DFT results

With MS2, we obtain for a neutral aluminum-site vacancy (site 1 of 5) in trigonal TaWAl$_{10}$ (space group No. 149) (simulation box of 36 atoms) (remark: doubtful) a N(E) within ~0.4 eV of E$_{F}$ of 0.372 states/eV per atom.
With r2SCAN+rVV10, we obtain for a neutral tellurium-site vacancy (site 7 of 7) in trigonal WMo$_{3}$SeTe$_{7}$ (space group No. 156) (36-atom cell, chemical potentials of the pure elements) a formation energy of 2.8 eV.